| Formula | Symmetry | Functional | Remark | Relative energy vs. the P41212 polymorph [meV/atom] |
|---|---|---|---|---|
| silica (SiO2) | #141 | PBE | - | 239.8 |
| stannous fluoride (SnF2) | #225 | PBE | doubtful | 68.07 |